First-principles data

At the r²SCAN+rVV10 level, a full inhibitor layer of octylphosphonic acid (bound by OctPO3H2 → PC8H18O3* + ½ H2) on bare ruthenium(0001) (1.57 nm² supercell, coverage of 5.7 molecules/nm²) shows a widest opening diameter with the most weakly bound molecule removed of 0.5 angstrom.

At the r²SCAN+rVV10 level, a full inhibitor layer of diethyl disulfide (bound by Et2S2 → 2 C2H5S*) on bare Cu(111) (1.48 nm² cell, 2.7 molecules per nm²) shows a widest opening diameter with the most weakly bound molecule removed of 2.7 angstrom, a van der Waals surface coverage of 0.95, a widest opening diameter of 0.9 angstrom and an average elevation of the molecules' outermost atoms above the surface of 5.3 angstrom.

According to r²SCAN+rVV10, a full inhibitor layer of (dimethylamino)dimethyl(octyl)silane (bound by SiMe2(nOct)(NMe2) → SiC12H28N* + ½ H2) on clean TiN (100) facet (1.78 nm² supercell, coverage of 1.1 molecules/nm²) (remark: this layer may not form) has a widest opening diameter with the most weakly bound molecule removed of 7.2 angstrom, a van der Waals surface coverage of 0.84, a widest opening diameter of 2.3 angstrom and an average elevation of the molecules' outermost atoms above the surface of 5.7 angstrom.